Calculated properties

HSE06 gives a Ga substitutional on Ge (Ga(Ge)) in thortveitite-type scandium pyrogermanate (1 out of 6) (remark: doubtful: it includes the strain energy of another functional's geometry) a ΔE_sub of 2.87 eV.
HSE06 gives monoclinic TaNb₇N₁₂ [Pm] (remark: doubtful: it includes the strain energy of another functional's geometry) a mixing energy relative to Ta₂N₃ and Nb₂N₃ in the Pnma structure of 1.483 meV/atom.
HSE06 predicts that a neutral Pd monovacancy (V(Pd)) (next to 4 Hf and 8 Pd) in monoclinic HfPd₅Cu₂ [C2/m] (32-atom host supercell) has a mean density of states in a window of roughly ±0.4 eV centred on EF of 0.227 states/eV per atom.
PBEsol+DMFT predicts that orthorhombic CrRu₂ [Pnma] has a theoretical energy gap of 0.00 eV.
HSE06 predicts that Ra4TeSH4 [Cmmm] has an atomic volume of 27.3 A^3/atom.
MACE-MPA-0 (machine-learned potential) predicts that monoclinic Ti₆CN₂O₃ [C2/m] has a Hill-averaged shear modulus GH of 104.3 GPa, a Young's modulus (Voigt–Reuss–Hill average) of 268.8 GPa, a VRH Poisson's ratio of 0.288, a polycrystalline longitudinal sound velocity of 8.172 km s⁻¹, a vt (polycrystal) of 4.457 km s⁻¹ and a θD from elastic constants of 689.5 K.
PBEsol+DMFT predicts that a sheet of PdV2S2Se4 [C2/m] (1 layer) has a maximum dynamically screened moment of a d shell in the paramagnetic state of 0.107 Bohr magnetons, a largest unscreened (instantaneous) d-shell local moment of 1.776 Bohr magnetons and a mass enhancement m*/m of 1.138.
WC gives triclinic La₆CoRhC₈ [P1̄] (remark: doubtful: it includes the strain energy of another functional's geometry) a mixing energy relative to La₃CoC₄ and La₃RhC₄ in the C2/m structure of 3.422 meV/atom.
PBEsol predicts that the (10-11) surface of La2CuAl6Si4 [R-3m] (3.6 Å film) has a mean density of states in a window of roughly ±0.2 eV centred on EF of 0.579 states/eV per atom.
r²SCAN gives the (010) surface of Fe5Ir [Cmmm] (17.3 Å film) a net spin moment of 2.55 μB/atom.
PBEsol gives monoclinic Ba₆Sn₃AlIn₂ [Cm] an atomic volume of 43.5 A^3/atom.
r²SCAN gives monoclinic Sc₆Fe₃Zn₃BC₂ [C2/m] a mean C–neighbor distance (2 nearest neighbors) of 1.804 Å and a mean B–neighbor distance (2 nearest neighbors) of 1.867 Å.